crystal, system, method, remark, width of a shear domain wall (Frenkel-Kontorova model) [nm]
a parallel bilayer of WSi2N4 sliding from AbBcBbA BcCaCcB to AbBcBbA CaAbAaC stacking, "under a vertical pressure of 4 GPa, sites lettered from the bottom, anions in capitals", rev-vdW-DF2, the same calculation in r2SCAN+rVV10 missed its lab check, 5.03
AbBcBbA BcCaCcB to AbBcBbA CaAbAaC sliding transition of a parallel MoSi2N4 bilayer, "strain: +4% biaxial, stacking order: bottom → top, anions: uppercase", LDA, the same calculation in r2SCAN+rVV10 missed its lab check, 6.35